First-principles data

Calculations on K3Pa2PuSe6 (space group C2/m) with r2SCAN+rVV10 yield a ⟨q_Bader⟩(K) of 0.79 e, a ⟨q_Bader⟩(Pa) of 1.95 e, a ⟨q_Bader⟩(Pu) of 1.54 e and a ⟨q_Bader⟩(Se) of -1.30 e.
With r2SCAN meta-GGA, we obtain for molybdenum silicide (MoSi) (space group Cmcm, orthorhombic) an elastic stiffness C44 of 98.2 GPa, an elastic stiffness C55 of 144 GPa and an elastic stiffness C66 of 115 GPa.
Calculations on potassium lead bismuth bromide (KPbBiBr6) (space group P-31c, trigonal) with r2SCAN+rVV10 yield an energy separation between the two highest valence bands of 0.00 eV.
Calculations on C12H11ClO (space group Cc, monoclinic) with r2SCAN+rVV10 yield a ratio of bulk to shear moduli (K/G) of 1.87, a speed of sound (longitudinal) of 3.89 km/s, a shear wave velocity of 2.17 km/s, a Debye velocity of 2.42 km/s, a Debye temperature θD of 343 K and a minimal lattice thermal conductivity (k_min) of 1.0 W m-1 K-1.
Calculations on Sb (space group Pm-3m) with r2SCAN+rVV10 yield a g(EF) of 0.46 per eV per atom.
Calculations on C12H12N2O3S (space group P-1, triclinic) with r2SCAN+rVV10 shifted to the HSE06 gap yield a refractive index at 589 nm in a direction 59° from the b axis of 1.68, a refractive index at 589 nm in a direction 34° from the b axis of 1.94 and a refractive index for 589 nm light polarised at an angle of 42° to the a-axis of 1.99.
Calculations on the 119Sn Mössbauer spectrum of Ba3Au4Sn2 (space group C2/m) with r2SCAN meta-GGA yield an isomeric shift of Sn referred to CaSnO3 or SnO2 of 1.99 mm/s, a Sn quadrupole splitting of 1.01 mm/s, an EFG tensor eigenvalue Vzz for Sn of -11.8 ×10²¹ V/m² and a ηQ(Sn) of 0.45.
With r2SCAN+rVV10, we obtain for C5H4ClNO2 (space group P2_1/c, monoclinic) a number of 2p electrons per carbon atom in filled states of 2.4, a VBM-referenced center of mass of the occupied C 2p partial DOS of -5.80 eV, a number of 1s electrons per hydrogen atom in filled states of 0.5, a VBM-referenced center of mass of the occupied H 1s partial DOS of -7.20 eV, a number of 2p electrons per oxygen atom in filled states of 4.7 and a VBM-referenced center of mass of the occupied O 2p partial DOS of -4.52 eV.
With r2SCAN meta-GGA, we obtain for Hf4C2SbP (space group P-6m2, hexagonal) a theoretical energy gap of 0.00 eV.
With r2SCAN+rVV10, we obtain for (C6H8N4)I2 (space group C2/m) an average atomic basin volume of carbon from Bader analysis of 10.0 Å^3, an average atomic basin volume of hydrogen from Bader analysis of 4.2 Å^3, an average atomic basin volume of nitrogen from Bader analysis of 12.4 Å^3 and an average atomic basin volume of iodine from Bader analysis of 52.1 Å^3.
Calculations on Na3Pa2TaN6 (space group C2/m) with r2SCAN meta-GGA yield an effective electron mass at 9° to the a* axis of 0.83 m_0, an electron effective mass along the b axis of 0.89 m_0 and an electron effective mass me* at 9° from c of 10 m_0.
Calculations on intermetallic CuAgAu2 (space group P4/mmm, tetragonal) with r2SCAN meta-GGA yield an ε2 at 3 eV excluding the intraband (Drude) term of 7.5 and an ε2 at 5 eV excluding the intraband (Drude) term of 4.6.
With r2SCAN meta-GGA, we obtain for ordered Ba0.5Ca0.5B6 (space group Fm-3m, cubic) a ΔEf of -0.48 eV atom⁻¹.
With r2SCAN meta-GGA, we obtain for intermetallic Ca2Ag3Zn (space group Cm, monoclinic) an ε2 at 0.5 eV excluding the intraband (Drude) term of 65, an ε2 at 0.75 eV excluding the intraband (Drude) term of 39, an ε2 at 1 eV excluding the intraband (Drude) term of 27, an ε2 at 1.25 eV excluding the intraband (Drude) term of 22, an ε2 at 1.5 eV excluding the intraband (Drude) term of 18 and an ε2 at 2 eV excluding the intraband (Drude) term of 13.
Calculations on strontium cerium zirconium arsenide (Sr3Ce2ZrAs6) (space group C2/m, monoclinic) with r2SCAN+rVV10 shifted to the HSE06 gap yield a refractive index extrapolated to infinite wavelength of 3.77, an optical dielectric constant of 14.2, a refractive index n (λ = 589 nm) of 3.03, a static electronic birefringence of 0.496, a birefringence value (Δn) at λ = 589 nm of 0.291 and a direct absorption onset at α = 1 μm⁻¹ of 1.24 eV.
Calculations on manganese palladium arsenide (Mn3Pd12As) (space group P4/mmm, tetragonal) with r2SCAN + spin-orbit coupling yield a MCA constant of -0.29 MJ/m³, a magneto-crystalline anisotropy energy E_MCA of -0.14 meV per magnetic atom and a spin magnetization of 0.73 T.